SCAN run on B3P2As (Imm2) finished: calculated minimum direct energy gap = 2.080 eV
GGA-PBE run on Li2SrNb2O7 (Cmcm) finished: calculated minimum direct energy gap = 1.835 eV
HSE06@PBE run on orthorhombic Ca2In2O5 (calcium indium oxide) (Ima2, no. 46) finished: calculated minimum direct energy gap = 2.257 eV
PBE+D3(BJ) run on trigonal CaH2O2 (P-3m1, no. 164), -1.5% biaxial strain in the (0001) plane finished: calculated minimum direct energy gap = 4.433 eV
GGA-PBE run on rhombohedral NaLiAs2F12 (R-3m, no. 166), at 3 GPa finished: calculated minimum direct energy gap = 4.986 eV
HSE run on WS2 (tungsten sulfide), sheet, -2% biaxial strain in its plane finished: calculated minimum direct energy gap = 2.767 eV
rSCAN run on W3Se5S, sheet finished: calculated minimum direct energy gap = 1.847 eV
HSE06@PBE run on trigonal Y2O2Se (P-3m1, no. 164), -2% uniaxial strain along [0001] finished: calculated minimum direct energy gap = 3.501 eV
HSE06@PBE run on rhombohedral KYS2 (potassium yttrium sulfide) (R-3m, no. 166), +3% biaxial strain in the (0001) plane, other dimensions held finished: calculated minimum direct energy gap = 4.198 eV
HSE06@PBE run on rhombohedral Ba2SrTeO6 (R-3, no. 148) finished: calculated minimum direct energy gap = 5.394 eV
GGA-PBEsol run on MgCd2ZnO4 (P3m1) finished: calculated minimum direct energy gap = 0.327 eV
HSE06@PBE run on monoclinic La2LuAlO6 (lanthanum lutetium aluminum oxide) (C2/m, no. 12) finished: calculated minimum direct energy gap = 6.186 eV